Calculated properties

Calculations on ZnNi₄Y₂Ge₃ in No. 115 with r²SCAN yield an occupation n_4s per Ge atom of 1.4, a normalized first moment of the occupied Ge 4s projected density of states about EF of -9.23 eV, an occupation n_4p per Ge atom of 3.3 and a normalized first moment of the occupied Ge 4p projected density of states about EF of -3.38 eV.
With r²SCAN+rVV10, we obtain for Na2Tl2Se3 in C2/m an E above hull of 72 meV/atom, an atomisation energy per atom of 2.85 eV/atom, a density of 5.39 g cm⁻³ and a formation energy per atom including spin-orbit coupling of -0.677 eV/atom.
With r²SCAN, we obtain for SrEuCu2Se2F2 in P4mm a mean atomic volume of 17.9 A^3/atom.
With r²SCAN, we obtain for Al₃AuBa₂ in No. 69 an interband contribution to ε2 at 3 eV of 6.7 and an interband contribution to ε2 at 5 eV of 6.0.
Calculations on Cu₆Pd₁₂Ta in No. 148 with r²SCAN yield a bulk resistivity times mean free path along the axis where the product is largest of 23.4 ×10⁻¹⁶ Ω m².
Calculations on AgCeBaSe₃ in No. 63 with r²SCAN+rVV10 yield a cerium site moment of 1.01 Bohr magnetons.
With r²SCAN+U+rVV10, we obtain for MnSn2F6 in C2/c a depth of the opposite-spin VBM below the overall VBM of 0.38 eV and an E_CBM(opposite spin) − E_CBM of 0.19 eV.
Calculations on AlHf₄C₂ in No. 63 with r²SCAN yield a modulus of elasticity in shear of 115 GPa, a tensile modulus of 280 GPa, a negative ratio of transverse to axial strain of 0.22, a density of 11.4 g cm⁻³, a B of 168 GPa and a universal anisotropy factor AU of 0.30.
When Zr2Hf (phase not stated) is measured, the band gap is 0 eV (a metal, no gap). With r²SCAN, we obtain for Zr₂Hf in No. 63 a calculated electronic band gap Eg with SOC included of 0.00 eV.
With r²SCAN+rVV10 shifted to the HSE06 gap, we obtain for InHCl in No. 139 a photon energy at which the direct absorption coefficient reaches 1 μm⁻¹ of 3.53 eV, a calculated offset of the absorption onset above the band gap of 0.06 eV, a photon energy at which the direct absorption coefficient reaches 10 μm⁻¹ of 3.57 eV, a direct absorption coefficient at 589 nm of 0.00 per μm and a maximum theoretical PV efficiency for a 0.5-micrometer-thick absorber (direct absorption only) of 1.1 %.
With r²SCAN, we obtain for Fe₂SrAsN in No. 63 a mean atomic volume of 15.6 A^3/atom.
With HSE, we obtain for PaCo₂AcO₆ in No. 148 a calculated bandgap energy of 3.89 eV.